DFT results

epitaxial Fe strained to the in-plane lattice of Pd(110) by RPBE (remark: the same calculation in r2SCAN+rVV10 missed its lab check on wetting; the program warned about an electronic state; the slab's magnetism may be an artefact) → film growth energy per atom for ML 1 with unstrained bulk metal as the reference (negative sign = wetting) -0.03 eV, Δγ for the first monolayer, bulk-metal reference -0.04 J/m2, E<sub>b</sub> per atom at 1 ML vs. free atoms (positive = bound) 4.30 eV